[HSE06] missing O atom near the interface of a GeO2 film on Ge(111), 4.7 Å from interface 1 in a-GeO2, coordinated by 2 Ge (remark: one site in one model): net spin moment (charge state 0) = 0.00 μB, shortest distance across the vacancy, Ge-Ge (charge state 0) = 2.47 Å
[HSE06] V_O–H complex near the m-HfO2(001)/a-SiO2 interface, 2.0 Å from interface 1 on the amorphous SiO2 side (remark: one site in one model; includes a wider rearrangement of the stack; not checked against measurements): binding energy (positive if bound) relative to a free H atom (charge +1 before and after) = 4.17 eV, binding energy (positive if bound) relative to a free H atom (Fermi level at mid-gap of monoclinic HfO2) = 2.75 eV
[r2SCAN] amorphous In-Ga-Zn-O (In:Ga:Zn = 1:3:2), O atom (bonded to 1 Ga and 2 Zn; 3.98 Å from the defect) at an O vacancy (charge 0; the missing O was bonded to 2 Ga and 1 Zn; nearest metals Ga at 1.5 Å, Ga at 1.6 Å, Zn at 1.9 Å, Ga at 3.5 Å and Zn at 3.5 Å) (remark: such values missed their lab check; a learned potential made the glass): quadrupole coupling C_Q of ¹⁷O = -3.01 MHz, field-gradient asymmetry η = 0.27
[G0W0@ωB97X-D3(BJ)//ωB97X-D3(BJ)] gaseous RuCpCl(CO), name: carbonylchloro(cyclopentadienyl)ruthenium (remark: not checked against measurements): binding energy of occupied level 7 (counted from the highest, with levels of like energy grouped) = 11.1 eV, binding energy of occupied level 8 (counted from the highest, with levels of like energy grouped) = 11.8 eV, binding energy of occupied level 9 (counted from the highest, with levels of like energy grouped) = 14.0 eV, binding energy of occupied level 10 (counted from the highest, with levels of like energy grouped) = 14.2 eV, binding energy of occupied level 11 (counted from the highest, with levels of like energy grouped) = 14.9 eV, binding energy of occupied level 12 (counted from the highest, with levels of like energy grouped) = 15.7 eV